Computed values

Ta₃C₂ (101̄1) surface (R3̄c, No. 167), 9.0 Å thick layer by MS-B86bl => electronic DOS in a window of about ±0.2 eV centered on the Fermi energy 0.539 states/eV per atom
Nb4VC5 (C2/m) by r2SCAN+SOC => electronic DOS in a window of about ±0.2 eV centered on the Fermi energy 0.374 states/eV per atom
Zn₂AgSc₄Mg (112̄0) surface (R3̄m, No. 166), 7.2 Å thick layer by HSE06 => electronic DOS in a window of about ±0.2 eV centered on the Fermi energy 0.807 states/eV per atom
GdP (Fm-3m), (001) surface, 11.3 Å film by LDA => electronic DOS in a window of about ±0.2 eV centered on the Fermi energy 0.107 states/eV per atom, maximum spin magnetic moment on a single atom 7.107 μ_B